First-principles data

## CdCu8 [#139]
HSE results
calculated electronic band gap: 0.00 eV

## Pt2S2SeTe [#1], P1 ordering, 58% unlike pairs
rev-vdW-DF2 results
average DOS within approximately ±0.4 eV of the Fermi level: 0.272 states/eV per atom
energy per atom referenced to the Cm-ordered phase with 46% unlike pairs: -5.105 meV per atom